DFT results

According to SG4, Cd3SnPb2As3Sb3 (space group Cm, monoclinic) has a cell volume per atom of 31.6 Å³ per atom.